First-principles data

Formula  Space group  Method  Remark  top zone-centre optical mode [cm-1]
Co1 Ga1 Ru1 Ti1  F-43m  HISS  without LO-TO splitting  287